Computed values

Task: estimate the r2SCAN+rVV10 result for Ba₄Ga₂O₇ (P2₁/c).
Answer: bulk modulus B 70 GPa